DFT results

Within TPSS, YbAgRuSi2 (F222) (remark: doubtful: it includes the strain energy of another functional's geometry) is found to have a formation energy referenced to the I4/mmm phases of YbRu2Si2 and YbAg2Si2 of 111.4 meV atom⁻¹.